DFT results

Crystal; Case; Functional; Remark; ΔE_mix vs. isostructural 2D WMo2S6 and 2D WRe2S6 [meV per atom]
WReMoS6; sheet; RPBE; doubtful: the cell and its end members may not have kept one structure; 3.616